Computed values

Calculations on a C dangling bond (backed by three Si) with added F near the interface of SiO2 on 4H-SiC(11-20) (0.9 Å into the 4H-SiC from interface 2) with HISS (remark: one site in one model; the site was built around H, so may be tight; a lower structure may be missing; the passivant doesn't stay bonded at the defect; the defect moves or rebonds away from this site; its depth differs with its charge; not checked against measurements) yield a fluorine binding energy (positive when bound, relative to the free atom) for a charge-conserving reaction at q = -1 of 3.23 eV. Calculations on an N vacancy with added F near the interface of Si3N4 on Si(001) (2.1 Å into the amorphous Si3N4 from interface 1) with HSE06 (remark: one site in one model; includes a wider rearrangement of the stack; not checked against measurements) yield a fluorine binding energy (positive when bound, relative to the free atom) for a charge-conserving reaction at q = -1 of 6.45 eV. Calculations on an N dangling bond (backed by two Si) with added F near the interface of Si3N4 on the polar faces of GaN (2.7 Å into the amorphous Si3N4 from interface 1, the Ga face, (0001), of GaN against Si3N4) with HSE06 (remark: one site in one model; the site was built around H, so may be tight; a lower structure may be missing; not checked against measurements) yield a F binding energy Eb (free-atom reference, EF at the GaN VBM, positive = bound) of 1.40 eV. Calculations on missing O atom with F added, near the boundary of amorphous SiO2 on amorphous InGaZnO4 (0.1 Å into the amorphous SiO2 from interface 2) with HSE06 (remark: one site in one model; not checked against measurements) yield a fluorine binding energy (positive when bound, relative to the free atom) for a charge-conserving reaction at q = +1 of 6.87 eV, a fluorine binding energy (positive when bound, relative to the free atom) for a charge-conserving reaction at q = 0 of 4.81 eV and a fluorine binding energy (positive when bound, relative to the free atom) for EF at the bottom of the conduction band of amorphous InGaZnO4 of 5.58 eV. With r2SCAN, we obtain for missing O atom with F added, near the boundary of amorphous ZrO2 on amorphous SiO2 (0.3 Å into the amorphous ZrO2 from interface 1) (remark: one site in one model; not checked against measurements) a fluorine binding energy (positive when bound, relative to the free atom) for a charge-conserving reaction at q = +1 of 7.10 eV, a fluorine binding energy (positive when bound, relative to the free atom) for a charge-conserving reaction at q = 0 of 5.02 eV and a fluorine binding energy (positive when bound, relative to the free atom) for EF at the bottom of the conduction band of amorphous ZrO2 of 5.02 eV. With r2SCAN, we obtain for a V_O–F complex near the interface of SiO2 with Si(001), model 3 (5.6 Å into the amorphous SiO2 from interface 1) (remark: one site in one model; not checked against measurements) a fluorine binding energy (positive when bound, relative to the free atom) for a charge-conserving reaction at q = 0 of 4.58 eV, an energy gained on binding a free fluorine atom when the Fermi level lies at the valence band maximum of silicon of 5.30 eV, a dissociation energy to release a free F atom with the Fermi level at midgap of Si (positive if bound) of 4.92 eV and a BE relative to gas-phase atomic F (EC − EF = 0 in Si, positive = favorable binding) of 4.58 eV. Calculations on nitrogen substituting for oxygen together with added fluorine near the amorphous HfO2/amorphous In2O3 interface (2.3 Å into the amorphous In2O3 from interface 1) with r2SCAN (remark: one site in one model; includes a wider rearrangement of the stack; an unsure charge correction; its depth differs with its charge; not checked against measurements) yield a fluorine binding energy (positive when bound, relative to the free atom) for EF at the top of the valence band of amorphous In2O3 of 4.33 eV. With r2SCAN, we obtain for a Ga dangling bond with As_3 back-bonding and an added F, near the HfO2-on-GaAs(110) interface (0.9 Å into the GaAs from interface 2, the lower (110) face of GaAs against HfO2) (remark: one site in one model; the site was built around H, so may be tight; a lower structure may be missing; the passivant also bonds to other atoms; not checked against measurements) a fluorine binding energy (positive when bound, relative to the free atom) for a charge-conserving reaction at q = 0 of 5.57 eV, a F binding energy Eb (free-atom reference, EF at the GaAs VBM, positive = bound) of 4.76 eV, a fluorine binding energy referenced to the isolated atom (Fermi energy at the center of the GaAs bandgap, positive if favorable) of 5.19 eV and an energy released on binding a free F atom with the Fermi level at the bottom of the GaAs conduction band of 5.57 eV. With HISS, we obtain for a Si dangling bond (backed by two Si and one Ge) with added F near the interface of SiO2 on Si0.5Ge0.5(001) strained to Si (0.8 Å into the Si0.5Ge0.5 from interface 2) (remark: one site in one model; the site was built around H, so may be tight; a lower structure may be missing; not checked against measurements) a fluorine binding energy (positive when bound, relative to the free atom) for a charge-conserving reaction at q = 0 of 5.64 eV, a F binding energy Eb (free-atom reference, EF at the Si0.5Ge0.5 VBM, positive = bound) of 5.64 eV, a fluorine binding energy referenced to the isolated atom (Fermi energy at the center of the Si0.5Ge0.5 bandgap, positive if favorable) of 5.64 eV and an energy released on binding a free F atom with the Fermi level at the bottom of the Si0.5Ge0.5 conduction band of 5.38 eV. With r2SCAN+rVV10, we obtain for a near-interface V_S–F defect in an a-HfO2/ML WS2 stack (1.5 Å into the monolayer WS2 from interface 1) (remark: one site in one model; includes a wider rearrangement of the stack; its depth differs with its charge; not checked against measurements) a fluorine binding energy (positive when bound, relative to the free atom) for a charge-conserving reaction at q = -2 of 4.44 eV and an atomic F binding energy (positive if bound), EF at the CBM of single-layer WS2 of 4.23 eV. Calculations on an N dangling-bond site backed by two Si with F added, close to the Si3N4/polar-Al0.25Ga0.75N interfaces (4.6 Å into the amorphous Si3N4 from interface 2, the N face, (000-1), of Al0.25Ga0.75N against Si3N4) with HSE06 (remark: one site in one model; the site was built around H, so may be tight; a lower structure may be missing; the passivant doesn't stay bonded at the defect; the defect moves or rebonds away from this site; not checked against measurements) yield a fluorine binding energy (positive when bound, relative to the free atom) for a charge-conserving reaction at q = -1 of 2.00 eV and an energy released on binding a free F atom with the Fermi level at the bottom of the Al0.25Ga0.75N conduction band of 2.78 eV. With r2SCAN, we obtain for a vacant O site with F introduced at the defect near the boundary between Si4O5N2 and (001)-oriented Si (0.6 Å into the amorphous Si4O5N2 from interface 1) (remark: one site in one model; not checked against measurements) a fluorine binding energy (positive when bound, relative to the free atom) for a charge-conserving reaction at q = +1 of 6.89 eV, a fluorine binding energy (positive when bound, relative to the free atom) for a charge-conserving reaction at q = 0 of 5.89 eV, a fluorine binding energy (positive when bound, relative to the free atom) for a charge-conserving reaction at q = -1 of 6.86 eV, an energy gained on binding a free fluorine atom when the Fermi level lies at the valence band maximum of silicon of 6.07 eV, a dissociation energy to release a free F atom with the Fermi level at midgap of Si (positive if bound) of 5.94 eV and a BE relative to gas-phase atomic F (EC − EF = 0 in Si, positive = favorable binding) of 6.32 eV. With r2SCAN, we obtain for an As vacancy–F complex in the interface region of Al2O3 on the Ga-terminated (001) surface of GaAs (1.7 Å into the GaAs from interface 1, the upper cation-terminated (001) face of GaAs against Al2O3) (remark: one site in one model; the defect moves or rebonds away from this site; includes a wider rearrangement of the stack; a lower state of another sort isn't counted; its depth differs with its charge; not checked against measurements) a F binding energy Eb (free-atom reference, EF at the GaAs VBM, positive = bound) of 4.82 eV and a fluorine binding energy referenced to the isolated atom (Fermi energy at the center of the GaAs bandgap, positive if favorable) of 5.24 eV. Calculations on missing O atom with F added, near the boundary of amorphous Al2O3 on amorphous SiO2 (0.5 Å into the amorphous SiO2 from interface 1) with r2SCAN (remark: one site in one model; a lower state of another sort isn't counted; includes a wider rearrangement of the stack; not checked against measurements) yield a fluorine binding energy (positive when bound, relative to the free atom) for EF at the top of the valence band of amorphous Al2O3 of 5.71 eV.